First-principles data

When Nb5Te4 (space group I4/m) is calculated with PBEsol+SOC, the DOS near E<sub>F</sub> (about ±0.4 eV) is 0.619 states/eV per atom.

We ran r2SCAN on Si<sub>Ga</sub> in Ba<sub>2</sub>Pt<sub>3</sub>Ga (space group Pmm2) (1/4 substitution) and found that its DOS near E<sub>F</sub> (about ±0.4 eV) is 0.466 states/eV per atom.

We ran r2SCAN on neutral V<sub>Zr</sub> (5-fold site) in Zr<sub>2</sub>Ti<sub>5</sub>NiSi<sub>8</sub> (space group Pm) (32-atom simulation cell) and found that its DOS near E<sub>F</sub> (about ±0.4 eV) is 0.542 states/eV per atom.

When S<sub>P</sub> in BaPdP (space group P2<sub>1</sub>3) (1/16 substitution) is calculated with vdW-DF-C09, the DOS near E<sub>F</sub> (about ±0.4 eV) is 0.429 states/eV per atom.